Computed values

PBEsol ΔSCF on r2SCAN+rVV10 geometries gives a C atom (in a molecule with no bond to the surface; bonded to H, 2 C and Co; one of 5 alike) of intact adsorbed CoCp(CO)2 on silanol-terminated SiO2 (α-cristobalite, (101) face) with 4.9 single ≡Si–OH sites per nm² (surface coverage 0.61 nm⁻²) (remark: not checked against measurements) a core-level C 1s binding-energy shift (relative to C bonded to H, 2 C and Co in gaseous CoCp(CO)2) of -0.07 eV.